Computed values

Formula, Case, Functional, Remark, Result
bare Au(111), "ordered monolayer of the thiol C11H25NS (R-SH → RS* + ½ H2, R = 11-aminoundecyl)", r2SCAN+rVV10 on rev-vdW-DF2 geometries, this kind of calculation missed its lab check; without the metal adatoms that real thiolates bind; without the herringbone reconstruction, "packing density with the lowest energy per molecule (out of 3.92, 4.58 and 5.49) 3.92 molecules/nm²"
bare Cu(111) substrate, "ordered monolayer of the alkyne C20H38 (R-C≡CH → RCC* + ½ H2, R = octadecyl)", BEEF-vdW on rev-vdW-DF2 geometries, this kind of calculation missed its lab check, "packing density with the lowest energy per molecule (out of 3.64, 4.55 and 5.21) 3.64 molecules/nm²"
hydroxylated α-Al2O3(0001) (15.3 bridging OH/nm²), "ordered monolayer of the silanetriol C8H20O3Si (O-H* + R-Si(OH)3 → O-Si(OH)2R* + H2O, R = octyl)", rev-vdW-DF2, this kind of calculation missed its lab check; the silanes aren't cross-linked, packing density with the lowest energy per molecule (out of 3.41 and 5.11) 3.41 molecules/nm²
bare Mo(110) substrate, "ordered monolayer of the carboxylic acid C13H10O2 (R-COOH → RCOO* + ½ H2, R = biphenyl-4-yl)", rev-vdW-DF2, "this kind of calculation missed its lab check; at one density or more, a carboxylate has bent over, and binds through its carbon too", "packing density with the lowest energy per molecule (out of 3.58, 4.09 and 4.77) 3.58 molecules/nm²"
bare m-HfO2(001) surface, "ordered monolayer of the thiol C12H26S (R-SH → RS* + H*, R = dodecyl, H* on a surface anion)", BEEF-vdW on rev-vdW-DF2 geometries, "this kind of calculation missed its lab check; at one density or more, includes a rearrangement of the surface", packing density with the lowest energy per molecule (out of 2.53 and 3.79) 2.53 molecules/nm²
bare Co(0001) substrate, "ordered monolayer of the sulfonic acid C18H38O3S (R-SO3H → RSO3* + ½ H2, R = octadecyl)", BEEF-vdW on rev-vdW-DF2 geometries, this kind of calculation missed its lab check, "packing density with the lowest energy per molecule (out of 3.17, 3.81 and 4.76) 3.17 molecules/nm²"
bare W(110) substrate, "ordered monolayer of the phosphonic acid C4H11O3P (R-PO(OH)2 → RPO3H* + ½ H2, R = butyl)", BEEF-vdW on rev-vdW-DF2 geometries, this kind of calculation missed its lab check, "packing density with the lowest energy per molecule (out of 3.54, 4.04 and 4.72) 4.72 molecules/nm²"
bare Pt(111) substrate, "ordered monolayer of the thiol C4H10S (R-SH → RS* + ½ H2, R = butyl)", optB88-vdW on rev-vdW-DF2 geometries, this kind of calculation missed its lab check, "packing density with the lowest energy per molecule (out of 3.75, 4.28 and 5) 3.75 molecules/nm²"
bare Ta(110) substrate, "ordered monolayer of the phosphonic acid C4H11O3P (R-PO(OH)2 → RPO3H* + ½ H2, R = butyl)", rev-vdW-DF2, "this kind of calculation missed its lab check; at one density or more, a proton has passed between the heads, so the equation gives their average form", "packing density with the lowest energy per molecule (out of 3.72, 4.35 and 5.21) 4.35 molecules/nm²"
bare Ru(0001), "ordered monolayer of the alkyne C6H10 (R-C≡CH → RCC* + ½ H2, R = butyl)", r2SCAN+rVV10 on rev-vdW-DF2 geometries, this kind of calculation missed its lab check, "packing density with the lowest energy per molecule (out of 3.97, 4.54 and 5.29) 3.97 molecules/nm²"
bare rutile TiO2(110), "ordered monolayer of the thiol C12H26S (R-SH → RS* + H*, R = dodecyl, H* on a surface anion)", r2SCAN+rVV10 on rev-vdW-DF2 geometries, "this kind of calculation missed its lab check; sensitive to the slab's thickness; at one density or more, not every molecule is bonded to the surface; at one density or more, protons moved, so the layer isn't quite the equation's product", "packing density with the lowest energy per molecule (out of 2.61, 3.49 and 5.23) 3.49 molecules/nm²"
bare Rh(111) substrate, "ordered monolayer of the thiol C8H18S (R-SH → RS* + ½ H2, R = octyl)", rev-vdW-DF2, this kind of calculation missed its lab check, "packing density with the lowest energy per molecule (out of 4.02, 4.6 and 5.36) 4.02 molecules/nm²"
bare Cu2O(111), "ordered monolayer of the sulfonic acid C18H38O3S (R-SO3H → RSO3* + H*, R = octadecyl, H* on a surface anion)", rev-vdW-DF2, "this kind of calculation missed its lab check; a non-stoichiometric surface may be more stable; at one density or more, not every molecule is bonded to the surface; at one density or more, protons moved, so the layer isn't quite the equation's product; at one density or more, includes a rearrangement of the surface", packing density with the lowest energy per molecule (out of 3.23 and 4.84) 3.23 molecules/nm²
pristine (100) face of TiN, "ordered monolayer of the sulfonic acid C12H26O3S (R-SO3H → RSO3* + ½ H2, R = dodecyl)", rev-vdW-DF2, this kind of calculation missed its lab check, "packing density with the lowest energy per molecule (out of 3.2, 3.74 and 4.48) 3.20 molecules/nm²"
bare Ag(111) substrate, "ordered monolayer of the phosphonic acid C12H27O3P (R-PO(OH)2 → RPO3H* + ½ H2, R = dodecyl)", BEEF-vdW on rev-vdW-DF2 geometries, this kind of calculation missed its lab check, "packing density with the lowest energy per molecule (out of 3.47, 3.97 and 4.63) 3.47 molecules/nm²"
bare monoclinic WO3(001), "ordered monolayer of the thiol C6H5F9S (R-SH → RS* + H*, R = 1H,1H,2H,2H-perfluorohexyl, H* on a surface anion)", r2SCAN+rVV10 on rev-vdW-DF2 geometries, "this kind of calculation missed its lab check; at one density or more, protons moved, so the layer isn't quite the equation's product", packing density with the lowest energy per molecule (out of 1.84 and 3.69) 3.69 molecules/nm²